{"formula": "baddeleyite (zirconium oxide)", "case": "C on the O site next to Ti on the Zr site (CO–TiZr), charge +2, on the O site with 3 Zr at 2.05 to 2.16 Å, atom: C with 2 O at 1.47 to 1.49 Å, 1 Ti at 1.98 Å and 2 Zr at 2.43 to 2.79 Å, part of the defect", "xc": "DFT-r2SCAN", "Bader charge of C (ground state) [e]": 0.17}
{"formula": "adsorbate-free Al(111)", "case": "C atom (bonded to H, O and 2 C) of intact adsorbed AlMe2(OiPr), coverage 0.91 per nm²", "xc": "r2SCAN on r2SCAN+rVV10 geometries", "Bader charge of C (ground state) [e]": 0.49, "Bader charge of C (with the core hole, counting its charge) [e]": -0.60, "adsorbate's gain of Bader electrons with the core hole (which overstates the charge transfer)": 0.61}
{"formula": "bare (110) face of In0.5Ga0.5As", "case": "C atom (bonded to 3 F and C; one of 2 alike) of intact adsorbed hexafluoroacetylacetone (enol), coverage 0.69 per nm²", "xc": "r2SCAN on r2SCAN+rVV10 geometries", "remark": "the alloy is an ordered stand-in", "Bader charge of C (ground state) [e]": 1.85, "range of the initial-state C 1s shifts over the like atoms (highest less lowest) [eV]": 0.18}
{"formula": "bare (10-10) face of AlN", "case": "C atom (bonded to O and W, and to N of the surface; C-O 1.29 Å, C-W 2.20 Å, C-surface N 1.44 Å) of intact adsorbed W(CO)6, coverage 1.08 per nm²", "xc": "r2SCAN on r2SCAN+rVV10 geometries", "remark": "at best metastable, as a reacted form is lower; a bond of the surface opens", "Bader charge of C (ground state) [e]": 0.92}
{"formula": "(2×2) adatom and rest-atom reconstruction of bare Si(111)", "case": "C atom (bonded to 3 H and Si; C-Si 1.85 Å; one of 2 alike) of intact adsorbed SiMe3(NMe2), coverage 0.65 per nm²", "xc": "r2SCAN on r2SCAN+rVV10 geometries", "remark": "the real surface's full reconstruction is left out", "Bader charge of C (ground state) [e]": -0.79, "Bader charge of C (with the core hole, counting its charge) [e]": -1.45, "adsorbate's gain of Bader electrons with the core hole (which overstates the charge transfer)": 0.12}
{"formula": "an extra C atom in amorphous Ti47N33O20", "case": "in one cell, at the highest saddle of the easiest endless path, with nearby atoms N 1.89, Ti 2.02, N 2.04, Ti 2.08, Ti 2.16, Ti 2.22, Ti 2.58 Å away", "xc": "DFT-r2SCAN", "remark": "a learned potential made the glass", "Bader charge of C [e]": -1.07, "rough partial volume of C [Å³]": 8.2, "change in the cell's magnetic moment on adding C [μB]": 1.09, "largest displacement of a host atom (one of N) [Å]": 0.85}
{"formula": "β-phase Ga2O3 (010) facet with a hydroxyl layer of 5.8 terminally bound and 5.8 bridge-bonded OH per nm²", "case": "C atom (in C4H10GaO; bonded to 2 H, C and Ga) of the adsorbed product of the step O-GaEt2* + N2O → O-GaEt(OEt)* + N2 (earlier: GaEt3 binds at O-H and loses Et as C2H6), coverage 0.73 per nm²", "xc": "r2SCAN on r2SCAN+rVV10 geometries", "remark": "the product may have lower forms", "Bader charge of C (ground state) [e]": -0.33, "Bader charge of C (with the core hole, counting its charge) [e]": -1.15, "adsorbate's gain of Bader electrons with the core hole (which overstates the charge transfer)": 0.18}
{"formula": "low-cristobalite SiO2 (101) facet terminated by single silanols at 4.9/nm²", "case": "C atom (in C8H17FeN2; bonded to 3 H and C; C-C 1.53 Å; one of 4 alike) of the adsorbed product of the step O-H* + Fe(iPr-amd)2 → O-Fe(iPr-amd)* + HiPr-amd (iPr-amd = N,N'-diisopropylacetamidinato), coverage 0.61 per nm²", "xc": "r2SCAN on r2SCAN+rVV10 geometries", "remark": "the product may have lower forms", "Bader charge of C (ground state) [e]": -0.02, "range of the initial-state C 1s shifts over the like atoms (highest less lowest) [eV]": 0.22}
{"formula": "bare MgO(100)", "case": "C atom (bonded to 2 F and C, and to O of the surface) of intact adsorbed hexafluorobutadiene, coverage 0.71 per nm²", "xc": "r2SCAN on r2SCAN+rVV10 geometries", "remark": "at best metastable, as a reacted form is lower", "Bader charge of C (ground state) [e]": 1.53}
{"formula": "4H-carborundum", "case": "Al on the Si site next to a C-on-Si antisite defect (AlSi–CSi), 4H polytype, charge -1, on the Si site with 4 C at 1.88 to 1.89 Å, atom: C with 3 Si at 1.84 to 1.85 Å and 1 Al at 1.97 Å, 2.0 Å from the defect", "xc": "DFT-r2SCAN", "Bader charge of C (ground state) [e]": -2.79, "change in the Bader charge of C (from the perfect crystal) [e]": -0.06}
{"formula": "bare TiN(100)", "case": "C atom (in C3H8N; bonded to 3 H and C) of the adsorbed product of the step Zr(NEtMe)4 → Zr(NEtMe)3* + NEtMe*, coverage 0.86 per nm²", "xc": "r2SCAN on r2SCAN+rVV10 geometries", "remark": "the product may have lower forms; the hole is probably overscreened in this small cell", "Bader charge of C (with the core hole, counting its charge) [e]": -1.10, "adsorbate's gain of Bader electrons with the core hole (which overstates the charge transfer)": 0.68}
{"formula": "clean surface of Al2O3 in the amorphous phase", "case": "C atom (in C2H5Zn; bonded to 3 H and C) of reacted ZnEt2 (split into C2H5Zn (on O) and C2H5 (on Al)), coverage 0.90 per nm²", "xc": "r2SCAN on r2SCAN+rVV10 geometries", "remark": "one small patch, and a learned potential made the glass; other products may be lower", "Bader charge of C (ground state) [e]": 0.07, "Bader charge of C (with the core hole, counting its charge) [e]": -1.07, "adsorbate's gain of Bader electrons with the core hole (which overstates the charge transfer)": 0.10}
{"formula": "adsorbate-free W(110)", "case": "C atom (bonded to H, 2 C and Mo; C-C 1.45 to 1.48 Å, C-Mo 2.27 Å) of intact adsorbed Mo(C6H6)2, coverage 0.88 per nm²", "xc": "r2SCAN on r2SCAN+rVV10 geometries", "remark": "partly dissociated, with a bond stretched by over 18%", "Bader charge of C (ground state) [e]": -0.17, "Bader charge of C (with the core hole, counting its charge) [e]": -1.18, "adsorbate's gain of Bader electrons with the core hole (which overstates the charge transfer)": 0.92}
{"formula": "Ru(0001) with one hcp-bound O atom per four top-layer Ru atoms (2×2 periodicity)", "case": "C atom (bonded to 3 H and Al) of intact adsorbed AlMeCl2, coverage 0.99 per nm²", "xc": "r2SCAN on r2SCAN+rVV10 geometries", "remark": "the hole is probably overscreened in this small cell", "Bader charge of C (with the core hole, counting its charge) [e]": -1.36, "adsorbate's gain of Bader electrons with the core hole (which overstates the charge transfer)": 0.34}
{"formula": "bare (10-10) facet of hexagonal wurtzite ZnO", "case": "C atom (in C2H6In; bonded to 3 H and In; one of 2 alike) of the adsorbed product of the step InMe3 → InMe2* + Me*, coverage 0.75 per nm²", "xc": "r2SCAN on r2SCAN+rVV10 geometries", "remark": "the product may have lower forms", "Bader charge of C (ground state) [e]": -0.36, "Bader charge of C (with the core hole, counting its charge) [e]": -1.19, "adsorbate's gain of Bader electrons with the core hole (which overstates the charge transfer)": 0.18, "range of the initial-state C 1s shifts over the like atoms (highest less lowest) [eV]": 0.22}
{"formula": "clean (10-10) surface of β-Si3N4", "case": "C atom (bonded to 3 H and N; one of 8 alike) of intact adsorbed Hf(NMe2)4, coverage 0.76 per nm²", "xc": "r2SCAN on r2SCAN+rVV10 geometries", "remark": "at best metastable, as a reacted form is lower; a bond of the surface opens", "Bader charge of C (ground state) [e]": 0.47, "Bader charge of C (with the core hole, counting its charge) [e]": -0.74, "adsorbate's gain of Bader electrons with the core hole (which overstates the charge transfer)": 0.15, "range of the initial-state C 1s shifts over the like atoms (highest less lowest) [eV]": 1.01}
{"formula": "zinc-blende boron nitride", "case": "C on the B site next to C on the B site (CB–CB), charge 0, atom: C with 3 N at 1.47 Å and 1 C at 1.53 Å, part of the defect", "xc": "DFT-r2SCAN", "Bader charge of C (ground state) [e]": 0.97}
{"formula": "hydroxylated anatase TiO2 (001) facet with 4.7 singly coordinated OH groups per nm²", "case": "C atom (bonded to 3 H and Ga; one of 3 alike) of intact adsorbed GaMe3, coverage 0.78 per nm²", "xc": "r2SCAN on r2SCAN+rVV10 geometries", "remark": "the real surface's full reconstruction is left out", "Bader charge of C (ground state) [e]": -0.45, "Bader charge of C (with the core hole, counting its charge) [e]": -1.19, "adsorbate's gain of Bader electrons with the core hole (which overstates the charge transfer)": 0.09, "range of the initial-state C 1s shifts over the like atoms (highest less lowest) [eV]": 0.09}
{"formula": "adsorbate-free Ir(111)", "case": "C atom (in CO; bonded to O, and to Ir of the surface) of the adsorbed product of the step Ni(CO)4 → Ni(CO)3* + CO*, coverage 0.98 per nm²", "xc": "r2SCAN on r2SCAN+rVV10 geometries", "remark": "the product may have lower forms", "Bader charge of C (ground state) [e]": 1.00, "Bader charge of C (with the core hole, counting its charge) [e]": 0.31, "adsorbate's gain of Bader electrons with the core hole (which overstates the charge transfer)": 1.13}
{"formula": "adsorbate-free Cu(111)", "case": "C atom (bonded to 3 H and C; one of 6 alike) of intact adsorbed Mo(NtBu)2(NMe2)2, coverage 0.67 per nm²", "xc": "r2SCAN on r2SCAN+rVV10 geometries", "Bader charge of C (ground state) [e]": 0.00, "range of the initial-state C 1s shifts over the like atoms (highest less lowest) [eV]": 0.47}
{"formula": "clean surface of HfO2 in the amorphous phase", "case": "C atom (in C5H7O2; bonded to H and 2 C) of reacted acetylacetone (enol) (split into C5H7O2 (on Hf) and H (on O)), coverage 0.84 per nm²", "xc": "r2SCAN on r2SCAN+rVV10 geometries", "remark": "one small patch, and a learned potential made the glass; other products may be lower", "Bader charge of C (ground state) [e]": 0.09, "Bader charge of C (with the core hole, counting its charge) [e]": -1.22, "adsorbate's gain of Bader electrons with the core hole (which overstates the charge transfer)": 0.16}
{"formula": "pristine Si0.5Ge0.5(100) with buckled dimers in a p(2×2) arrangement", "case": "C atom (bonded to H and 2 C; C-C 1.38 to 1.43 Å) of intact adsorbed Ru(EtCp)2, coverage 0.82 per nm²", "xc": "r2SCAN on r2SCAN+rVV10 geometries", "remark": "one random arrangement of the alloy; partly dissociated, with a bond stretched by over 18%", "Bader charge of C (ground state) [e]": 0.01}
{"formula": "clean cubic TaN(100) in a distorted geometry", "case": "C atom (bonded to 2 H and 2 C; 2.9 Å above the adsorbate-free surface's top heavy atom) of intact adsorbed Ru(EtCp)2, coverage 0.65 per nm²", "xc": "r2SCAN on r2SCAN+rVV10 geometries", "remark": "the thin slab distorts; the surface is metastable, as it has a lower form; a lower magnetic state wasn't used; partly dissociated, with a bond stretched by over 18%; a bond of the surface opens", "Bader charge of C (ground state) [e]": 0.02, "Bader charge of C (with the core hole, counting its charge) [e]": -1.10, "adsorbate's gain of Bader electrons with the core hole (which overstates the charge transfer)": 0.58}
{"formula": "adsorbate-free Mo(110)", "case": "C atom (bonded to 3 H and C; one of 8 alike) of intact adsorbed Hf(OiPr)4, coverage 0.65 per nm²", "xc": "r2SCAN on r2SCAN+rVV10 geometries", "Bader charge of C (ground state) [e]": 0.05, "Bader charge of C (with the core hole, counting its charge) [e]": -1.11, "adsorbate's gain of Bader electrons with the core hole (which overstates the charge transfer)": 0.46, "range of the initial-state C 1s shifts over the like atoms (highest less lowest) [eV]": 0.53}